crystal  symmetry  case  functional  remark  result
Ti₃AlC(001)–amorphous HfO₂–Ti₃AlC(001) junction  -  O atom (bonded to 3 Hf at 2.03 to 2.29 Å; 3.3 Å from the defect's centre; 4.4 Å into the amorphous HfO2 from the electrode's outer plane) at interstitial O (1.8 Å into the amorphous HfO2 from the electrode's outer plane) in a stack  PBEsol ΔSCF on r2SCAN geometries  atoms' shifts narrowly missed their lab check; one small model of the interface; the stack's own moments are left out; the shift's zero is unsure by a few tenths of an eV  O 1s core-level shift relative to the mean binding energy 3 to 5.5 Å from the metal in defect-free amorphous HfO₂ 0.19 eV; initial-state contribution to the O 1s core-level shift relative to the average line 3 to 5.5 Å from the metal in defect-free amorphous HfO₂ 0.24 eV; final-state contribution to the O 1s core-level shift relative to the average line 3 to 5.5 Å from the metal in defect-free amorphous HfO₂ -0.05 eV
cubic TaN  Fm-3m  isolated [110] nanowire with a diameter of 0.78 nm, made, 14 atoms per repeat, as Ta7N7, 300 K, current along the wire  RPBE on rescaled r2SCAN geometries  not checked against measurements  conductance in the ballistic limit (Fermi energy shifted by -0.2 eV) 2.84 G₀; conductance in the ballistic limit (Fermi energy shifted by -0.1 eV) 2.99 G₀; conductance in the ballistic limit (Fermi energy shifted by +0.1 eV) 3.04 G₀; conductance in the ballistic limit (Fermi energy shifted by +0.2 eV) 3.45 G₀
splitting of surface-bound SiH₄ into surface-bound SiH₃ and one hydrogen adatom on the silicon/titanium-terminated (131) face of C54 TiSi₂ (a-axis shortest, c-axis longest)  -  -  harmonic transition-state theory on RPBE//rev-vdW-DF2  -  base-10 logarithm of the forward reaction rate constant in s⁻¹ at 200 °C 12.9; base-10 logarithm of the forward reaction rate constant in s⁻¹ at 300 °C 13.0; base-10 logarithm of the forward reaction rate constant in s⁻¹ at 400 °C 13.0; log10(k_rev/s⁻¹) at 300 °C, per site at unit coverages 7.9; log10 γ at 300 °C, γ = reaction probability per gas-surface collision -0.1
4H-SiC  P6₃mc  hydrogen in an interstitial position paired with a vanadium-for-silicon substitution, 4H polytype, charge -2, spin 1, on the quasi-cubic site of Si, about Cs symmetry, nucleus: Si with 4 C at 1.83 to 1.90 Å, 3.16 Å from the atom with the most spin, mean of 3 alike  hybrid DFT (HSE06)  the isotropic part lacks core polarization  weakest principal silicon-29 hyperfine coupling -13.7 MHz; intermediate-magnitude principal value of the ²⁹Si hyperfine tensor -13.9 MHz; ²⁹Si A-tensor eigenvalue of greatest magnitude -15.8 MHz
a-InGaZnO₄ (low density, 4.75 g/cc)  -  O atom (bonded to 3 In and 1 Ga; to 3 In without the defect; 3.36 Å from the defect) at interstitial H (charge -1; as a hydroxyl; nearest metals Zn at 2.6 Å, Zn at 2.7 Å, In at 3.0 Å, Ga at 3.5 Å and In at 3.8 Å)  HSE06 on r2SCAN geometries  such values missed their lab check; a learned potential made the glass; the structure isn't a minimum in HSE06; metals trap two of the electrons, and in HSE06 such forms are almost never as stable as charge +1; includes a lasting rearrangement of the glass  ¹⁷O QCC (C_Q) 5.08 MHz
bixbyite Y₂O₃  -  calcium-for-yttrium substitution, charge 0, spin 1/2, on the Y site with 6 O at a mean 2.28 Å, about C1 symmetry, nucleus: Y with 6 O at 2.17 to 2.53 Å, 2.53 Å from the atom with the most spin  PBEsol on HSE06 geometries  a lower, rearranged state exists  spin density integrated over the atom's Voronoi cell -0.003 electrons
anatase TiO2  I41/amd  Mg on Ti's site next to interstitial H, charge 0, spin 1/2, about Cs symmetry, nucleus: O with 3 Ti at 1.93 to 1.99 Å, 2.71 Å from the atom with the most spin, mean of 2 alike  DD-PBE0 on HSE06 geometries  this charge is never the stable one  a_iso(¹⁷O) -8.65 MHz; electron–nuclear dipolar coupling constant T for ¹⁷O (A∥ = A_iso + 2T) -7.23 MHz; ¹⁷O nuclear quadrupole coupling e²Qq/h -1.13 MHz; spin density integrated over the atom's Voronoi cell 0.042 electrons
AlN  -  carbon-boron pair (C(N)–B(Al)), charge +2, spin 1/2, about Cs symmetry, nucleus: Al with 4 N at 1.86 to 2.02 Å, 3.13 Å from the atom with the most spin, mean of 2 alike  DD-PBE0 on HSE06 geometries  -  e²qQ/h of ²⁷Al 7.63 MHz; spin density integrated over the atom's Voronoi cell 0.016 electrons
amorphous InGaO_x (In/Ga = 2/1)  -  O atom (neighbours Ga at 1.97 Å (which has 4 O), In at 2.17 Å (5 O), In at 2.22 Å (6 O), In at 2.24 Å (5 O); 2.65 Å from the defect) at an O vacancy (charge 0; the missing O was bonded to 4 In; nearest metals In at 1.8 Å, In at 1.9 Å, In at 2.4 Å, In at 2.5 Å and Ga at 3.5 Å)  LAK on r2SCAN geometries  such values missed their lab check; a learned potential made the glass  ¹⁷O QCC (C_Q) 1.69 MHz; electric-field-gradient (EFG) asymmetry η 0.51
Al₂O₃/GaN(0001) interface  -  added F atom (bonded to 1 Ga at 1.92 Å and 1 Al at 1.97 Å with an angle of 92°; 0.2 Å into the amorphous Al2O3 from the interface at the Ga face (0001) of GaN) at an N vacancy with added 2 F (charge +1; 1.1 Å into the GaN from the interface at the Ga face (0001) of GaN) in a stack  hybrid DFT (HSE06)  one small model of the interface; the glass has partly ordered; includes a wider rearrangement of the stack  IAO partial charge on F in the ground state -0.47 e
glassy Ga₂O₃  -  O atom (bonded to 3 Ga at 1.86 to 1.93 Å) (the 2nd highest in coupling of 3 such), defect-free, quenched sample 5  DFT (r2SCAN)  such values missed their lab check; a learned potential made the glass  ¹⁷O QCC (C_Q) 5.43 MHz; electric-field-gradient (EFG) asymmetry η 0.51
adsorbed SiH₂Cl₂ on the Si-terminated tetragonal-phase WSi₂(112) slab with a preadsorbed CO coverage of 9.6 nm⁻²  -  1.24 nm² cell  RPBE//rev-vdW-DF2  the same calculation in rev-vdW-DF2 missed its lab check on clean surfaces; the surface itself rearranges; the layer rearranges into a lower form than its reference; the layer has a lower arrangement that the search missed; the search may have missed a lower arrangement of the layer; may include a further rebuilding of the surface; the layer is metastable  adsorption energy E_ads (negative = bound) 0.26 eV; change in E_ads with respect to the pristine surface (positive = less strongly bound) 0.08 eV
H₂O adsorbed on Rh(111) precovered with 1.3 hfac per nm²  -  1.57 nm² cell, hfac: hexafluoroacetylacetonate  rev-vdW-DF2  -  d_min(O–Rh), adsorbate O to surface Rh 2.17 Å; largest O-H bond length inside the adsorbate 0.99 Å
amorphous In-Zn oxide (In:Zn = 1:1)  -  13 O atoms (those within 4 Å of the defect) at an O vacancy holding one H (charge +1; as H on metal; the missing O was bonded to 1 In and 2 Zn; nearest metals Zn at 1.7 Å, Zn at 1.9 Å, In at 2.2 Å, Zn at 3.3 Å and Zn at 3.5 Å)  DFT (r2SCAN)  not checked against measurements; a learned potential made the glass; without the cell's charged background, about 0.2 eV higher per unit of positive charge  mean initial-state chemical shift in O 1s binding energy with respect to the same sites in the defect-free host 0.18 eV
hexagonal La2O3  P-3m1  Ge on La's site next to interstitial O, charge -1, on the O site with 4 La at 2.37 to 2.45 Å  DFT (r2SCAN)  such values missed their lab check, which had only other elements  initial-state La 3d core-level binding-energy shift relative to the perfect crystal, averaged over 3 atoms 3.1 Å from the defect center -0.09 eV; La 3d initial-state CLS (binding-energy scale, perfect-crystal reference) of one atom at a distance of 4.6 Å from the defect centre 0.18 eV; initial-state La 3d core-level binding-energy shift relative to the perfect crystal, averaged over 2 atoms 4.7 Å from the defect center 0.11 eV; La 3d initial-state CLS (binding-energy scale, perfect-crystal reference) of one atom at a distance of 5.0 Å from the defect centre -0.07 eV; initial-state La 3d core-level binding-energy shift relative to the perfect crystal, averaged over 3 atoms 6.2 Å from the defect center -0.48 eV
bare tetragonal SrTiO3(001), TiO2-ended  -  ordered monolayer of the carboxylic acid C5H10O2 (R-COOH → RCOO* + H*, R = butyl, H* on a surface anion), 3.3 molecules per nm², 1 per cell  optB88-vdW on rev-vdW-DF2 geometries  this kind of calculation missed its lab check; such changes were mostly too negative  work function change upon coating (vacuum level shift, no band bending) -0.78 eV